Cd4HgSe5 (space group I-4); MS1 (remark: doubtful: it includes the strain energy of another functional's geometry); E_f: -0.53 eV per atom